Within EV93, ordered AlSb0.5As0.5 (Cmmm) (3/3 superlattice) is found to have an energy at which optical absorption first reaches 10 per micrometre of 2.567 eV, a reflectance (589 nm) of 33.11 %, a refractive index at 589 nm of 3.707, an optical constant k at λ = 589 nm of 0.117, a refractive index at 193 nm of 0.964 and an optical constant k at λ = 193 nm of 2.423.
Within HSE06 hybrid DFT, delafossite CuAlO2 (R-3m) is found to have an energy at which optical absorption first reaches 10 per micrometre of 4.004 eV, a reflectance (589 nm) of 14.04 %, a refractive index at 589 nm of 2.198, an optical constant k at λ = 589 nm of 0.000, a refractive index at 193 nm of 1.117 and an optical constant k at λ = 193 nm of 0.644.
AgAuO2 (P2/m) (1/1 superlattice) was studied in r2SCAN+D3(BJ), where its energy at which optical absorption first reaches 10 per micrometre equals 0.656 eV, its reflectance (589 nm) equals 37.48 %, its refractive index at 589 nm equals 3.102, its optical constant k at λ = 589 nm equals 1.738, its refractive index at 193 nm equals 1.729 and its optical constant k at λ = 193 nm equals 1.336.
Within r2SCAN meta-GGA, ZrS2 (Fm-3m) is found to have an energy at which optical absorption first reaches 10 per micrometre of 1.431 eV, a reflectance (589 nm) of 35.70 %, a refractive index at 589 nm of 3.728, an optical constant k at λ = 589 nm of 0.916, a refractive index at 193 nm of 1.097 and an optical constant k at λ = 193 nm of 2.333. Experimentally, ZrS2 (P-3m1) has a refractive index of 3.14 (in the basal plane).
Within HSEsol, Mg2HgAs2 (P3m1) is found to have an energy at which optical absorption first reaches 10 per micrometre of 1.589 eV, a reflectance (589 nm) of 43.94 %, a refractive index at 589 nm of 4.370, an optical constant k at λ = 589 nm of 1.530, a refractive index at 193 nm of 1.109 and an optical constant k at λ = 193 nm of 2.515.
KInO2 (P63/mmc) was studied in r2SCAN meta-GGA, where its energy at which optical absorption first reaches 10 per micrometre equals 3.996 eV, its reflectance (589 nm) equals 10.52 %, its refractive index at 589 nm equals 1.960, its optical constant k at λ = 589 nm equals 0.000, its refractive index at 193 nm equals 2.236 and its optical constant k at λ = 193 nm equals 0.525.
Within r2SCAN meta-GGA, SnSe2 (I-42d) is found to have an energy at which optical absorption first reaches 10 per micrometre of 2.272 eV, a reflectance (589 nm) of 28.47 %, a refractive index at 589 nm of 3.275, an optical constant k at λ = 589 nm of 0.197, a refractive index at 193 nm of 1.875 and an optical constant k at λ = 193 nm of 1.844. In experiments on SnSe2 (P-3m1), the refractive index is 2.88 (at 589 nm, least principal value).
Cu4Ge2TeSSe4 (Cm) (2/2 superlattice) was studied in r2SCAN meta-GGA (remark: doubtful: differences from other cells or methods may come from unequal k-meshes, smearings or other settings), where its energy at which optical absorption first reaches 10 per micrometre equals 1.159 eV.
rutile (TiO2) was studied in DFT (PBEsol), where its energy at which optical absorption first reaches 10 per micrometre equals 2.670 eV, its optical constant k at λ = 589 nm equals 0.007 and its refractive index at 193 nm equals 2.113. As measured, TiO2 (P42/mnm) has a refractive index of 2.616 (rutile, at 589 nm, lower of two principal indices).
GeS2 (P42/nmc) was studied in DFT-LDA, where its energy at which optical absorption first reaches 10 per micrometre equals 2.894 eV, its reflectance (589 nm) equals 26.73 %, its refractive index at 589 nm equals 3.121, its optical constant k at λ = 589 nm equals 0.236, its refractive index at 193 nm equals 1.954 and its optical constant k at λ = 193 nm equals 2.099. In experiments on GeS2 (amorphous), the refractive index is 2.1635 (at 532 nm).
Within r2SCAN meta-GGA, CaMg2Sb2 (I4/mmm) is found to have an energy at which optical absorption first reaches 10 per micrometre of 1.778 eV, a reflectance (589 nm) of 43.85 %, a refractive index at 589 nm of 4.477, an optical constant k at λ = 589 nm of 1.376, a refractive index at 193 nm of 0.804 and an optical constant k at λ = 193 nm of 2.165.
Cu2GeSSe2 (Cmc21) was studied in PBEsol+D3(BJ), where its energy at which optical absorption first reaches 10 per micrometre equals 0.959 eV, its reflectance (589 nm) equals 35.51 %, its refractive index at 589 nm equals 3.166, its optical constant k at λ = 589 nm equals 1.510, its refractive index at 193 nm equals 2.256 and its optical constant k at λ = 193 nm equals 1.825.
Within B3LYP, Ge4SeSTe2 (Pm) (1 + 1 superlattice) is found to have an energy at which optical absorption first reaches 10 per micrometre of 1.725 eV, a reflectance (589 nm) of 40.99 %, a refractive index at 589 nm of 4.296, an optical constant k at λ = 589 nm of 1.036, a refractive index at 193 nm of 1.532 and an optical constant k at λ = 193 nm of 2.621.
Sr2H2O2ClBr (P3m1) was studied in HSE06 hybrid DFT, where its energy at which optical absorption first reaches 10 per micrometre equals 6.919 eV, its reflectance (589 nm) equals 6.549 %, its refractive index at 589 nm equals 1.688, its optical constant k at λ = 589 nm equals 0.000, its refractive index at 193 nm equals 2.037 and its optical constant k at λ = 193 nm equals 0.050.
Within HSE06 hybrid DFT, Sc2AlGaN4 (Pm) (1/1 superlattice) is found to have an energy at which optical absorption first reaches 10 per micrometre of 4.835 eV, a reflectance (589 nm) of 17.76 %, a refractive index at 589 nm of 2.457, an optical constant k at λ = 589 nm of 0.000, a refractive index at 193 nm of 3.239 and an optical constant k at λ = 193 nm of 1.719.
HfZrSn2S8 (P21/m) (2/2 superlattice) was studied in HSE06+D3(BJ), where its energy at which optical absorption first reaches 10 per micrometre equals 2.346 eV, its reflectance (589 nm) equals 28.12 %, its refractive index at 589 nm equals 3.236, its optical constant k at λ = 589 nm equals 0.254, its refractive index at 193 nm equals 3.043 and its optical constant k at λ = 193 nm equals 1.649.
Within r2SCAN meta-GGA, LaGaTeSe (Pm) (4/4 superlattice) is found to have an energy at which optical absorption first reaches 10 per micrometre of 1.900 eV, a reflectance (589 nm) of 42.57 %, a refractive index at 589 nm of 4.538, an optical constant k at λ = 589 nm of 0.968, a refractive index at 193 nm of 1.234 and an optical constant k at λ = 193 nm of 2.296.
Within GW (G0W0 from r2SCAN), CuBSeS (P-4) (2 + 2 superlattice) is found to have an energy at which optical absorption first reaches 10 per micrometre of 3.318 eV, a reflectance (589 nm) of 25.55 %, a refractive index at 589 nm of 3.044, an optical constant k at λ = 589 nm of 0.000, a refractive index at 193 nm of 2.469 and an optical constant k at λ = 193 nm of 1.089.
Within HSE06 hybrid DFT, AlSb (P42/mnm) is found to have an energy at which optical absorption first reaches 10 per micrometre of 2.756 eV, a reflectance (589 nm) of 30.82 %, a refractive index at 589 nm of 3.496, an optical constant k at λ = 589 nm of 0.035, a refractive index at 193 nm of 1.001 and an optical constant k at λ = 193 nm of 2.608. As measured, AlSb (F-43m) has a refractive index of 3.18.
Within r2SCAN meta-GGA, MgSnO3 (Cmcm) is found to have an energy at which optical absorption first reaches 10 per micrometre of 4.458 eV, a reflectance (589 nm) of 10.78 %, a refractive index at 589 nm of 1.978, an optical constant k at λ = 589 nm of 0.000, a refractive index at 193 nm of 2.150 and an optical constant k at λ = 193 nm of 0.479.
Within DFT-LDA, B2AsP (P-4m2) (1/1 superlattice) is found to have an energy at which optical absorption first reaches 10 per micrometre of 3.433 eV, a reflectance (589 nm) of 29.46 %, a refractive index at 589 nm of 3.374, an optical constant k at λ = 589 nm of 0.029, a refractive index at 193 nm of 2.490 and an optical constant k at λ = 193 nm of 3.713.
Within r2SCAN meta-GGA, Ga4Se4TeS (Pmm2) (2/2 superlattice) is found to have an energy at which optical absorption first reaches 10 per micrometre of 3.002 eV, a reflectance (589 nm) of 21.83 %, a refractive index at 589 nm of 2.754, an optical constant k at λ = 589 nm of 0.000, a refractive index at 193 nm of 2.026 and an optical constant k at λ = 193 nm of 1.978.
Within HSE06 hybrid DFT, LaGaSe2 (Pmn21) is found to have an energy at which optical absorption first reaches 10 per micrometre of 2.428 eV, a reflectance (589 nm) of 34.69 %, a refractive index at 589 nm of 3.866, an optical constant k at λ = 589 nm of 0.003, a refractive index at 193 nm of 1.690 and an optical constant k at λ = 193 nm of 2.500.
Within DD-RSH-CAM, ZrSnSi2O8 (I-4) (1 + 1 superlattice) is found to have an energy at which optical absorption first reaches 10 per micrometre of 6.631 eV, a reflectance (589 nm) of 9.224 %, a refractive index at 589 nm of 1.872, an optical constant k at λ = 589 nm of 0.000, a refractive index at 193 nm of 2.258 and an optical constant k at λ = 193 nm of 0.088.
scheelite-type ZrSiO4 was studied in HSE06 hybrid DFT, where its energy at which optical absorption first reaches 10 per micrometre equals 6.180 eV, its reflectance (589 nm) equals 10.70 %, its refractive index at 589 nm equals 1.972, its optical constant k at λ = 589 nm equals 0.000, its refractive index at 193 nm equals 2.436 and its optical constant k at λ = 193 nm equals 0.357. As measured, ZrSiO4 (zircon, I41/amd) has a refractive index of 1.92 (at 589 nm, 293 K).
cubic LaAlO3 (Pm-3m) was studied in rSCAN, where its energy at which optical absorption first reaches 10 per micrometre equals 5.160 eV, its reflectance (589 nm) equals 13.05 %, its refractive index at 589 nm equals 2.131, its optical constant k at λ = 589 nm equals 0.000, its refractive index at 193 nm equals 2.174 and its optical constant k at λ = 193 nm equals 0.777. When LaAlO3 (R-3c) is measured, the refractive index is 2 (single crystal, at 611 nm).
Ca2ZnCdP2 (Cm) (1/1 superlattice) was studied in HSE06 hybrid DFT, where its energy at which optical absorption first reaches 10 per micrometre equals 2.419 eV, its reflectance (589 nm) equals 33.26 %, its refractive index at 589 nm equals 3.721, its optical constant k at λ = 589 nm equals 0.121, its refractive index at 193 nm equals 1.131 and its optical constant k at λ = 193 nm equals 1.972.
RbO (Cmce) was studied in mBEEF, where its energy at which optical absorption first reaches 10 per micrometre equals 3.502 eV, its reflectance (589 nm) equals 6.242 %, its refractive index at 589 nm equals 1.666, its optical constant k at λ = 589 nm equals 0.000, its refractive index at 193 nm equals 1.806 and its optical constant k at λ = 193 nm equals 0.261.
Within B3LYP, Ga2Se2Te (I41md) is found to have an energy at which optical absorption first reaches 10 per micrometre of 3.490 eV, a reflectance (589 nm) of 20.40 %, a refractive index at 589 nm of 2.648, an optical constant k at λ = 589 nm of 0.000, a refractive index at 193 nm of 2.385 and an optical constant k at λ = 193 nm of 1.910.
ZnCdC2N4 (R-3m) (1 + 1 superlattice) was studied in r2SCAN+D3(BJ), where its energy at which optical absorption first reaches 10 per micrometre equals 4.441 eV, its reflectance (589 nm) equals 14.20 %, its refractive index at 589 nm equals 2.209, its optical constant k at λ = 589 nm equals 0.000, its refractive index at 193 nm equals 2.008 and its optical constant k at λ = 193 nm equals 1.155.
ordered Mg0.75Zn0.25Se (P-43m) was studied in r2SCAN meta-GGA, where its energy at which optical absorption first reaches 10 per micrometre equals 3.814 eV, its reflectance (589 nm) equals 16.11 %, its refractive index at 589 nm equals 2.341, its optical constant k at λ = 589 nm equals 0.000, its refractive index at 193 nm equals 2.168 and its optical constant k at λ = 193 nm equals 2.050.
Within r2SCAN meta-GGA, delafossite CuScO2 (R-3m) is found to have an energy at which optical absorption first reaches 10 per micrometre of 2.688 eV, a reflectance (589 nm) of 19.69 %, a refractive index at 589 nm of 2.595, an optical constant k at λ = 589 nm of 0.000, a refractive index at 193 nm of 2.438 and an optical constant k at λ = 193 nm of 1.036.